Simulation summary

## c-boron arsenide, Pb substituting for B (Pb(B))
r2SCAN meta-GGA results
Q_Bader(Pb), q = +1: 0.44 e
Q_Bader(Pb), q = 0: 0.40 e

## 3R-MoS2 (space group R3m), Pb on Mo's site
r²SCAN+rVV10 results
remark: this charge state isn't settled
Q_Bader(Pb), q = 0: 1.15 e